| crystal | symmetry | method | mixing energy relative to SrLiTeF and SrAgTeF in the P4/nmm structure [meV per atom] |
|---|---|---|---|
| Sr2LiAgTe2F2 | P-4m2 | DFT-PBEsol | -9.087 |